First-principles data

GeSb4Te4 (P-3m1); r2SCAN+rVV10; reflectivity (450 nm): 78 %; reflectivity (550 nm): 73 %; reflectivity (633 nm): 73 %; reflectivity (650 nm): 74 %
AlLa₂OY (P4/mmm, #123); r2SCAN; reflectivity (450 nm): 54 %; reflectivity (550 nm): 58 %; reflectivity (633 nm): 64 %; reflectivity (650 nm): 64 %
Pd₃Sr₅ (I4/mcm, #140); r2SCAN; reflectivity (450 nm): 48 %; reflectivity (550 nm): 48 %; reflectivity (633 nm): 53 %; reflectivity (650 nm): 54 %
Mg₂NiRuSb₂ (Ibam, #72); r2SCAN; reflectivity (450 nm): 35 %; reflectivity (550 nm): 33 %; reflectivity (633 nm): 35 %; reflectivity (650 nm): 36 %